Task: estimate the PBEsol result for Al2Ir (C2/m) (on the lattice of Al2Cu).
Answer: density of states within about 0.2 eV of the Fermi energy 0.393 states/eV per atom, unscreened plasma energy averaged over polarisation directions 4.758 eV and directionally averaged resistivity–mean free path product 13.31 10⁻¹⁶ Ω m²

Task: estimate the SCAN+rVV10 result for W5Mo (P-3m1).
Answer: density of states within about 0.2 eV of the Fermi energy 0.452 states/eV per atom

Task: estimate the PBEsol result for Mo3AlGa2Sb3 (Fmm2) (-1.6% biaxial strain in the (100) plane).
Answer: density of states within about 0.2 eV of the Fermi energy 0.140 states/eV per atom, E_strained − E_unstrained 10.66 meV atom⁻¹ and mean in-plane normal stress in the tension-positive convention -6.621 GPa

Q: What does r2SCAN give for Nb2Ni (I4/mcm) (+2.4% biaxial strain in the (100) plane)?
A: The density of states within about 0.2 eV of the Fermi energy is 1.084 states/eV per atom, the E_strained − E_unstrained is 14.59 meV atom⁻¹ and the mean in-plane normal stress in the tension-positive convention is 6.200 GPa.

Q: What does MS-PBEl give for ordered Ba0.5Sr0.5Ga2 (F-43m)?
A: The density of states within about 0.2 eV of the Fermi energy is 0.546 states/eV per atom.

Task: estimate the PBEsol result for TaHfSi (Fmmm) (on the lattice of TaNbSi).
Answer: density of states within about 0.2 eV of the Fermi energy 0.493 states/eV per atom, unscreened plasma energy averaged over polarisation directions 4.227 eV and directionally averaged resistivity–mean free path product 13.56 10⁻¹⁶ Ω m²

Q: What does r2SCAN+rVV10 give for La2Cu (I4/mcm)?
A: The density of states within about 0.2 eV of the Fermi energy is 1.134 states/eV per atom.

Q: What does LDA give for fluorite-type CoSi2 (Fm-3m) (-1% biaxial strain in the (001) plane)?
A: The density of states within about 0.2 eV of the Fermi energy is 0.336 states/eV per atom, the mean magnitude of the group velocity on the Fermi surface is 7.567 10⁵ m/s, the E_strained − E_unstrained is 1.897 meV atom⁻¹ and the mean in-plane normal stress in the tension-positive convention is -2.473 GPa.

Q: What does PBEsol give for Ti2NbNi (P4/mmm)?
A: The density of states within about 0.2 eV of the Fermi energy is 1.012 states/eV per atom, the mean magnitude of the group velocity on the Fermi surface is 3.181 10⁵ m/s, the unscreened plasma energy averaged over polarisation directions is 5.119 eV, the in-plane Drude plasma frequency is 5.644 eV, the c-axis Drude plasma frequency is 3.861 eV and the directionally averaged resistivity–mean free path product is 7.915 10⁻¹⁶ Ω m².

Task: estimate the MS-PBEl result for NbW (Pmm2).
Answer: density of states within about 0.2 eV of the Fermi energy 0.914 states/eV per atom

Q: What does r2SCAN+SOC give for TaAlRu3 (Cmcm)?
A: The density of states within about 0.2 eV of the Fermi energy is 0.524 states/eV per atom.

Q: What does HSE06 give for W2MoSi2C5 (P3m1)?
A: The density of states within about 0.2 eV of the Fermi energy is 0.298 states/eV per atom.

Task: estimate the HSE06 result for Ti3Pt2PdZn2Al (Amm2).
Answer: density of states within about 0.2 eV of the Fermi energy 0.443 states/eV per atom

Q: What does LDA give for ScCuZnAl (F-43m)?
A: The density of states within about 0.2 eV of the Fermi energy is 0.279 states/eV per atom and the mean magnitude of the group velocity on the Fermi surface is 8.161 10⁵ m/s.

Task: estimate the r2SCAN result for Ga3NAs2 (P3m1) (at 1.5 GPa).
Answer: density of states within about 0.2 eV of the Fermi energy 0.079 states/eV per atom

Task: estimate the PBEsol result for Li2AuGe (F-43m).
Answer: density of states within about 0.2 eV of the Fermi energy 0.256 states/eV per atom, mean magnitude of the group velocity on the Fermi surface 9.755 10⁵ m/s, unscreened plasma energy averaged over polarisation directions 6.784 eV and directionally averaged resistivity–mean free path product 10.89 10⁻¹⁶ Ω m²

Q: What does r2SCAN give for BAl3P3Sb (Pmm2)?
A: The density of states within about 0.2 eV of the Fermi energy is 0.074 states/eV per atom.

Task: estimate the HSE06 result for BePbSn2Te4 (P2/m).
Answer: density of states within about 0.2 eV of the Fermi energy 0.050 states/eV per atom

Task: estimate the v2-sregTM result for V4GaSn (P4/mmm).
Answer: density of states within about 0.2 eV of the Fermi energy 0.653 states/eV per atom

Q: What does r2SCAN+rVV10 give for HfZrS2Te2 (P-3m1) (+1.5% biaxial strain in the (0001) plane, other dimensions held)?
A: The density of states within about 0.2 eV of the Fermi energy is 0.274 states/eV per atom and the mean in-plane normal stress in the tension-positive convention is 1.691 GPa.

Q: What does r2SCAN+SOC give for NbW3 (Immm) (at 2 GPa)?
A: The density of states within about 0.2 eV of the Fermi energy is 0.364 states/eV per atom and the mean magnitude of the group velocity on the Fermi surface is 7.623 10⁵ m/s.

Q: What does r2SCAN give for LaCu2Ag3 (P6/mmm) (on the lattice of LaPt2Ag3)?
A: The density of states within about 0.2 eV of the Fermi energy is 0.502 states/eV per atom, the unscreened plasma energy averaged over polarisation directions is 4.673 eV, the in-plane Drude plasma frequency is 3.377 eV, the c-axis Drude plasma frequency is 6.535 eV, the directionally averaged resistivity–mean free path product is 15.99 10⁻¹⁶ Ω m² and the in-plane ρ0 × λ (⊥ c) is 28.29 10⁻¹⁶ Ω m².

Task: estimate the r2SCAN result for Lu3SeS2 (P-3m1).
Answer: density of states within about 0.2 eV of the Fermi energy 0.432 states/eV per atom, unscreened plasma energy averaged over polarisation directions 5.470 eV, in-plane Drude plasma frequency 5.583 eV, c-axis Drude plasma frequency 5.236 eV, directionally averaged resistivity–mean free path product 12.94 10⁻¹⁶ Ω m² and in-plane ρ0 × λ (⊥ c) 12.51 10⁻¹⁶ Ω m²

Task: estimate the revTPSS result for LaFe2C2 (I4/mmm) (+4.5% biaxial strain in the (001) plane, other dimensions held).
Answer: density of states within about 0.2 eV of the Fermi energy 0.599 states/eV per atom